Computed values

[WC] ordered Al0.5Ga0.5P (No. 115): mean electron mass = 0.35 m_e
[r2SCAN+rVV10] AlB7N8 (No. 42) (remark: doubtful): mean electron mass = 0.85 m_e